Computed values

formula & space group & system & method & surface formation energy [J/m²] \\
\hline
rutile HfO2 & P42/mnm & (001) surface, 6.4 Å film & GGA-PBE & 1.53 \\